DFT results

compound & symmetry & system & method & result & measured \\
\hline
(001) calcium metagermanate perovskite surface & Pnma & 10.5 Å film & DFT-PBEsol & theoretical minimum direct band gap 1.691 eV & - \\
monoclinic Sb6Se4Te5 & C2/m & - & MACE-MPA-0+D3(BJ) (machine-learned potential) & atomic volume 29 Å³/atom & - \\
(110) cubic RhNiZn2 surface & Fm-3m & 6.2 Å film & DFT (LDA) & electron work function 5.1 eV & - \\
La2Au4Ag3 & - & (001) slab, about 7 Å thick (on the ordered crystal's own axes), with Cu for the outermost Au & DFT-PBEsol & average nearest-neighbor distance 2.757 angstrom; vertical height h between the lowest and highest atoms 4.268 angstrom; nearest-neighbour distance from a substitution site to the rest of the slab 2.641 angstrom & - \\
(100) tetragonal ordered In0.5Al0.5Sb surface & P-4m2 & 6.7 Å film & PBEsol+D3 & valence band maximum below the vacuum level 4.6 eV & - \\
monoclinic Ca2Pd2Ag & C2/m & point defect Cd_Ag, 1 in 6 & DFT-r2SCAN & a 9.573 angstrom; lattice parameter b 5.789 angstrom; unit-cell parameter c 4.485 angstrom; avg. dopant–NN distance (4 neighbors) 2.711 angstrom; relative variation of the volume per atom 0.651 % & - \\
Ni4AgPdSn8 & C2/m & - & r2SCAN+rVV10 & theoretical band gap 0.0 eV & - \\
monoclinic silver niobium oxide (AgNbO3) & P2_1/c & - & DFT-r2SCAN & mass per unit volume 6.753 g cm⁻³; average nearest-neighbor distance 1.999 angstrom; a 5.592 angstrom; lattice parameter b 5.507 angstrom; unit-cell parameter c 7.947 angstrom; lattice angle β of the conventional cell 91.27 deg & AgNbO3 (perovskite type): density 6.782 g/cm³ (X-ray cell volume) \\
monoclinic ordered In0.25Ga0.75As0.25Sb0.75 & Cm & - & DFT-r2SCAN & shortest interatomic contact 2.665 angstrom & - \\
(100) tetragonal CaZn2Al2 surface & I4/mmm & 8.2 Å film & HISS & electron work function 4.0 eV & - \\
trigonal Zr6RuBi2 & P31m & point defect Ti_Zr (13-fold site), 1 in 18 & DFT-r2SCAN & a 7.967 angstrom; unit-cell parameter c 3.665 angstrom; avg. dopant–NN distance (13 neighbors) 3.262 angstrom; relative variation of the volume per atom -0.794 % & - \\
monoclinic TaW3S5Te3 & Pm & point defect Br_S (site 2 of 5), 1 in 10 & rVV10 & average DOS within approximately ±0.4 eV of the Fermi level 0.333 states/eV per atom & - \\
PH4Br & P4/nmm & - & HSE06+D3(BJ) & theoretical largest gap near EF 5.337 eV; theoretical ε(lowest unoccupied) − ε(highest occupied) 5.337 eV & - \\
(10-10) hexagonal ScTiIr surface & P-62m & 15.0 Å film & DFT-HSE06 & average DOS within approximately ±0.2 eV of the Fermi level 0.662 states/eV per atom & - \\
orthorhombic CaPtSb & Pnma & - & DFT-r2SCAN & average DOS within approximately ±0.4 eV of the Fermi level 0.381 states/eV per atom & - \\
(001) orthorhombic ZrCuSi surface & Pnma & 14.4 Å film & DFT-HSE06 & theoretical band gap 0.0 eV & - \\
EuRhAl4Si2 & P4/mmm & neutral Rh vacancy, 32-atom cell & DFT-HSE06 & average DOS within approximately ±0.4 eV of the Fermi level 0.237 states/eV per atom; spin polarisation near the Fermi level 2.92 %; net spin magnetisation per cell 27.92 Bohr magnetons; largest local magnetic moment (spin contribution) 6.922 Bohr magnetons & - \\
Zr3Ta3Ir2 & R32 & - & DFT-PBEsol & atomic volume 18 Å³/atom & - \\
Sc4WRu5 & P4/mmm & neutral Sc-on-W antisite, 40-atom cell, from the pure elements & MACE-MPA-0 (machine-learned potential) & formation enthalpy -1.5 eV & - \\
trigonal ordered Hg0.25Zn0.75S0.75Se0.25 & P3m1 & point defect Ag_Hg (next to 4 S), 25% Ag & DFT-r2SCAN & a 3.916 angstrom; unit-cell parameter c 26.09 angstrom; avg. dopant–NN distance (4 neighbors) 2.467 angstrom; relative variation of the volume per atom -0.882 % & - \\
triclinic ordered Cu2GeSe0.5S2.5 & P1 & - & HSE12s & ΔE_mix vs. Cc Cu2GeSe3 and Cc Cu2GeS3 8.476 meV per atom & - \\
Mg2RuGa & P63/mmc & (10-10) surface, 11.2 Å film & DFT-HSE06 & theoretical band gap 0.0 eV & - \\
(010) orthorhombic Au2ZnAl2 surface & Pmmn & 6.5 Å film & DFT-PBEsol & theoretical band gap 0.0 eV & - \\
tetragonal Ni6AuCu2Sn3 & I4/mmm & - & r2SCAN-L & average DOS within approximately ±0.4 eV of the Fermi level 0.559 states/eV per atom & - \\